Q: What does HSE06 give for spinel Ni2GeO4 (at 7.5 GPa)?
A: The mean atomic volume is 9.6 Å³ per atom.